r2SCAN+U predicts that Ba1 O3 V1 (space group Cm, #8) has a band-gap shift per unit pressure of -40.3 meV/GPa, a calculated change in band gap per unit volumetric strain of 4.66 eV, a logarithmic derivative of the magnetic moment with respect to volume of 0.28 and a hydrostatic bulk modulus of 116 GPa.
r²SCAN gives Ir3 O8 Ru1 (space group Immm, #71) a n(Ru 4d) per atom summed over filled states of 6.0, a Ru 4d-band center vs. EF (occupied states) of -3.21 eV, a n(Ir 5d) per atom summed over filled states of 6.7, an Ir 5d-band center vs. EF (occupied states) of -3.81 eV, a n(O 2p) per atom summed over filled states of 4.8 and an O 2p-band center vs. EF (occupied states) of -5.51 eV.
r²SCAN gives Cs2 O12 Pa1 Te3 (space group R3̄m, #166) a C_abs/V of a small sphere in water (400–700 nm) of 2.9 μm²/μm³ and a C_abs/V of a small sphere in water (700–1350 nm) of 6.2 μm²/μm³.
r²SCAN predicts that Al2 Mg2 Pt3 (space group R3̄m, #166) has a magnitude of CQ(Al) of 8.70 MHz and a highest NQR transition frequency for Al of 2.61 MHz.